Formula	Symmetry	System	Functional	Remark	Formation enthalpy [eV per atom]	observed
FeMn₃Ca₆O₁₂	R32	-	PBE+U	-	-2.71	-
WHfCSi	R3m	-	DFT-PBEsol	-	-0.37	-
Ga5AlAs6	Cm	-	DFT-PBE	-	-0.38	-
ordered PdGe₀.₅Si₀.₅	Pmma	-	DFT-PBE	-	-0.42	-
AuPO₂	R-3m	-	MACE-MPA-0 (machine-learned potential)	-	-0.45	-
PtTiS₄	P2/m	-	DFT-PBE	doubtful: it includes the strain energy of another functional's geometry	-0.80	-
Sn6O	P-31c	-	DFT-PBEsol	-	-0.22	-
Sn₂TiSSe₅	P3m1	-	PET-OMat-S+D3(BJ) (machine-learned potential)	-	-0.62	-
NbTiSiGe	Pmmm	-	rev-vdW-DF2	doubtful: it includes the strain energy of another functional's geometry	-0.38	-
BiAsSTe2	R3m	-	MACE-MPA-0+D3(BJ) (machine-learned potential)	-	-0.18	-
Ta₂HfC₃	I4/mmm	-	DFT-PBE	-	-0.78	-
Ta₂VTi₂C₅	R-3m	-	DFT-PBE	doubtful: it includes the strain energy of another functional's geometry	-0.72	-
PbZnS2	R3m	-	DFT-PBE	-	-0.53	-
sapphire (Al₂O₃)	-	-	DFT-r2SCAN	doubtful: it includes the strain energy of another functional's geometry	-3.30	formation enthalpy -1675.7 kJ/mol (α)
ordered K₀.₅Li₀.₅HTe	Pm	-	DFT-PBE	-	-0.44	-
SiC	P-6m2	-	DFT-r2SCAN	-	1.12	SiC (phase not stated): formation enthalpy -65.3 kJ/mol, or -0.338 eV/atom (298 K)
In3As2Sb	P3m1	-	vdW-DF-cx	-	-0.14	-
ordered Ba₀.₅Ca₀.₅Sb₂O₆	P-31m	-	MACE-MPA-0+D3(BJ) (machine-learned potential)	-	-2.17	-
ordered W₀.₅Mo₀.₅S₂	P-6m2	-	r2SCAN+rVV10	doubtful: it includes the strain energy of another functional's geometry	-1.01	-
Ga3As2Sb	I-4m2	-	DFT-r2SCAN	doubtful: it includes the strain energy of another functional's geometry	-0.36	-
Cu₃PBi	Pmm2	-	DFT-PBEsol	-	0.13	-
Pd₂Ni₃PtSi₂	Pm	-	DFT-PBE	-	-0.47	-
ordered InSe₀.₂₅S₀.₇₅	P3m1	-	r2SCAN+D3(BJ)	doubtful: it includes the strain energy of another functional's geometry	-0.74	-
In4GaAs5	I-4m2	-	PET-OMAD-S (machine-learned potential)	-	-0.21	-
Ga₁₃Mn₇V₆	R-3m	-	DFT-PBE	-	-0.14	-
Ge₂As₂Te₅	P3m1	P3m1 ordering, 29% unlike pairs	DFT-r2SCAN	doubtful: it includes the strain energy of another functional's geometry	0.00	-
ordered MoS₀.₅Se₁.₅	P3m1	-	MACE-MPA-0 (machine-learned potential)	doubtful: it includes the strain energy of another functional's geometry	-0.68	-
AlNbC₂	P4/mmm	-	DFT-PBE	-	-0.08	-
ReSn₃S₆Se₂	P3m1	-	PBE+D3(BJ)	-	-0.22	-
Rb₂Se₅	P2₁2₁2₁	-	PET-OMat-S (machine-learned potential)	-	-0.59	-
GeSiCSn	P3m1	-	rev-vdW-DF2	-	0.56	-
ordered GeS₀.₅Se₀.₅	P4/mmm	-	revTPSS	-	-0.23	-